Simulation summary

formula & space group & method & result \\
\hline
Ca$_{6}$TiS$_{8}$ & Fm$\bar{3}$m, cubic & r2SCAN & lowest zone-centre optic mode frequency (negative when imaginary) 107.9 1/cm; directionally averaged lattice thermal conductivity κ$_{L}$ at 300 K 5.688 W/mK; κ$_{l}$,avg (300 K, no isotope scattering) 5.761 W/mK \\
ordered Mg$_{0.5}$Cd$_{0.25}$Zn$_{0.25}$O & P$\bar{4}$m2, tetragonal & optPBE-vdW & lowest zone-centre optic mode frequency (negative when imaginary) 76.39 1/cm \\